Calculations on the (411) surface of Sc3AsTe3 (I4132) with r2SCAN yield a surface energy of 0.59 J/m2. Calculations on the (01-2) surface of Ir<sub>3</sub>Ti<sub>4</sub> (P-1, triclinic) with r2SCAN yield a surface energy of 2.08 J/m2. Calculations on the (30-31) surface of Al<sub>3</sub>Au<sub>2</sub>La (P6/mmm, hexagonal) with r2SCAN yield a surface energy of 1.23 J/m2. Calculations on the (21-30) surface of wurtzite GaSb (P6<sub>3</sub>mc, hexagonal) with r2SCAN yield a surface energy of 0.50 J/m2.